DFT results

## Ga vacancy near the interface of Al2O3 on GaN(0001), 6.1 Å deep in GaN from interface 1, the Ga-polar (0001) face of GaN in contact with Al2O3, 4-fold N coordinated
HISS results
remark: one site in one model; the defect moves or rebonds away from this site; not converged with the cell's size; the same calculation in HSE06 missed its lab check
defect transition level (+4/+3) above EV of GaN: 0.63 eV
defect transition level (+3/+2) above EV of GaN: 1.18 eV
defect transition level (+2/0) above EV of GaN: 1.33 eV

## N-vacancy defect near the interface between SiO2 and GaN(1-100), in GaN, 4.4 Å from interface 2, bonded to 4 Ga atoms
HISS results
remark: one site in one model; a metastable level in HSE06; the same calculation in HSE06 missed its lab check
defect transition level (+3/+2) above EV of GaN: 0.71 eV
defect transition level (+2/+1) above EV of GaN: 0.71 eV